Simulation summary

## P₄O₆S₄ (I4̄c2)
HSE06 hybrid DFT results
calculated minimum direct band gap: 5.19 eV
calculated band gap including spin-orbit coupling: 5.19 eV

## ordered HfRhSb₀.₅As₀.₅ (Pm)
r2SCAN meta-GGA results
calculated minimum direct band gap: 1.08 eV
calculated band gap including spin-orbit coupling: 1.07 eV

## CsZnNpSe3 (Cmcm)
r2SCAN+rVV10 results
calculated minimum direct band gap: 0.90 eV
calculated band gap including spin-orbit coupling: 0.72 eV

## Cs₃TaCl₇ (P4/mbm)
r2SCAN+rVV10 results
calculated minimum direct band gap: 0.40 eV
calculated band gap including spin-orbit coupling: 0.30 eV

## CsZnUTe3 (Cmcm)
HSE06 hybrid DFT results
calculated minimum direct band gap: 1.29 eV

## K2NaZnF6 (Fm-3m)
HSE06 hybrid DFT results
calculated minimum direct band gap: 0.76 eV

## CuNpSe2 (P21/c)
HSE06 hybrid DFT results
calculated minimum direct band gap: 1.28 eV

## TlH2Cl3 (C2/c)
HSE06 hybrid DFT results
calculated minimum direct band gap: 5.65 eV
calculated band gap including spin-orbit coupling: 5.05 eV
calculated min. direct gap (incl. SOC): 5.24 eV

## LiNbRhIn (F4̄3m)
HSE06 hybrid DFT results
calculated minimum direct band gap: 1.44 eV
calculated band gap including spin-orbit coupling: 1.09 eV

## MgCd3O4 (P-43m)
HSE06 hybrid DFT results
calculated minimum direct band gap: 1.83 eV
calculated band gap including spin-orbit coupling: 1.82 eV

## Ag₂ZrCl₆ (R3̄)
HSE06 hybrid DFT results
calculated minimum direct band gap: 4.08 eV
calculated band gap including spin-orbit coupling: 3.90 eV

## CaIrF₅ (C2/c)
HSE06 hybrid DFT results
calculated minimum direct band gap: 3.14 eV
calculated band gap including spin-orbit coupling: 3.05 eV
calculated min. direct gap (incl. SOC): 3.05 eV

## BaScF₅ (Immm)
r2SCAN meta-GGA results
calculated minimum direct band gap: 7.27 eV

## Ag2FeAlO4 (P-3m1)
HSE06 hybrid DFT results
calculated minimum direct band gap: 2.60 eV

## Mn3Cr2Sb(PO4)6 (P1)
HSE06 hybrid DFT results
calculated minimum direct band gap: 1.13 eV
calculated band gap including spin-orbit coupling: 1.13 eV

## Ag3Ni3PdO8 (C2/m)
HSE06 hybrid DFT results
calculated minimum direct band gap: 1.08 eV